First-principles data

| Crystal | Symmetry | System | Method | Remark | Result |
|---|---|---|---|---|---|
| TiMo3S6Te2 | P3m1 | - | rVV10 | - | electronic DOS in a window of about ±0.4 eV centered on the Fermi energy 0.269 states/eV per atom; G_VRH 27.87 GPa; E_Hill 70.86 GPa; elastic tensor component C11 163.1 GPa; elastic tensor component C12 45.67 GPa; elastic tensor component C13 14.68 GPa |
| RuZn₂Pd | Cmmm | - | DFT-PBEsol | - | electronic DOS in a window of about ±0.4 eV centered on the Fermi energy 0.809 states/eV per atom; maximum phonon frequency at Γ (simulation cell) 242.8 cm^-1 |
| MgScNi₄ | F4̄3m | - | DFT-PBEsol | - | electronic DOS in a window of about ±0.4 eV centered on the Fermi energy 0.838 states/eV per atom |
| Ta₄Mo₃Pt | Pmmm | - | SCAN+rVV10 | - | electronic DOS in a window of about ±0.4 eV centered on the Fermi energy 0.561 states/eV per atom |
| cobalt monosulfide (CoS) | P4/nmm | - | HSE06+D3(BJ) | doubtful: it relaxed to a cell whose proportions differ from the given one's by over 8% | electronic DOS in a window of about ±0.4 eV centered on the Fermi energy 0.328 states/eV per atom; spin polarization P close to the Fermi level 45.05 %; maximum atom-resolved spin moment 0.759 μB |
| Pd3Cd | R-3m | - | optPBE-vdW | - | electronic DOS in a window of about ±0.4 eV centered on the Fermi energy 0.902 states/eV per atom |
| RuGe | Pnma | at the lattice parameters of NiGe | DFT-r2SCAN | - | electronic DOS in a window of about ±0.4 eV centered on the Fermi energy 0.757 states/eV per atom; maximum phonon frequency at Γ (simulation cell) 331.1 cm^-1 |
| Ni₃PtAl₈ | Pm3̄m | - | DFT-PBEsol | - | electronic DOS in a window of about ±0.4 eV centered on the Fermi energy 0.428 states/eV per atom; G_VRH 54.23 GPa; E_Hill 142.1 GPa; energy relative to the composition-weighted average of PtAl₂ and NiAl₂ in their Fm3̄m forms 4.134 meV/atom; Poisson's ratio (Voigt–Reuss–Hill average) 0.310; longitudinal wave speed cL in a polycrystal 6.125 km/s |